W$_2$Ir$_5$Pt in Amm2 / DFT (r2SCAN) / closest Ir–Ir contact distance: 2.71 Å / minimum W–Ir interatomic distance: 2.71 Å / minimum W–Pt interatomic distance: 2.73 Å
TiMnPt$_2$ in P4/mmm / DFT (r2SCAN) / CIELAB lightness L*: 83 / redness (a*): -2 / b*: 3 / CIELAB chroma C*: 3
SrLaTa$_2$O$_3$N$_3$ in P1 / r2SCAN shifted to the HSE06 gap / refractive index n at 39° from [010] (λ = 589 nm): 2.50 / refractive index at 589 nm at 34° to the c axis: 2.92 / n (λ = 589 nm, E at 49° to a): 2.98
NbFe$_2$Ir in P4/mmm / DFT (r2SCAN) / abs(m$_{spin}$) on Fe (SOC): 2.46 μ_B
ScMgAg$_4$ in Cmmm / DFT (r2SCAN) / bulk elastic modulus: 89 GPa
PrPd3S4 in Pm-3n / DFT (r2SCAN) / average volume per atom: 19 Å³/atom
Sb2AsTe in R-3m / r2SCAN+rVV10 / bulk elastic modulus: 66 GPa
AcCuIrO5 in P-1 / r2SCAN+U / minimum Cu–O interatomic distance: 1.86 Å / minimum Ir–O interatomic distance: 1.91 Å / minimum Ac–O interatomic distance: 2.54 Å
TbCu₄Au in F-43m / DFT (r2SCAN) / electric field gradient V$_{zz}$ at Tb: 0.00 ×10²¹ V/m² / electric field gradient V$_{zz}$ at Cu: -3.75 ×10²¹ V/m² / asymmetry parameter η of the Cu EFG tensor: 0.00 / absolute value of eQV_zz/h at the copper nucleus: 19.9 MHz / highest zero-field quadrupole resonance frequency of the Cu nuclei: 9.97 MHz / electric field gradient V$_{zz}$ at Au: 0.00 ×10²¹ V/m²
Hf$_4$C$_2$TeSe in P$\bar{6}$m2 / DFT (r2SCAN) / modulus of rigidity: 112 GPa / elastic modulus: 272 GPa / Poisson's coefficient ν: 0.21 / calculated density: 11.7 g/cm3 / K: 159 GPa / universal anisotropy factor A$_U$: 0.03
Sn$_3$(P$_2$O$_7$)$_2$ in P$\bar{1}$ / r2SCAN+rVV10 shifted to the HSE06 gap / refractive index n at 19° from [010] (λ = 589 nm): 1.68 / refractive index at 589 nm at 12° to the c axis: 1.73 / n (λ = 589 nm, E at 9° to a): 1.74
Sr$_2$AlIrO$_6$ in Fm$\bar{3}$m / hybrid DFT (HSE06) / maximum absolute site-projected moment within Ir spheres: 0.86 μ_B / maximum absolute site-projected moment within O spheres: 0.10 μ_B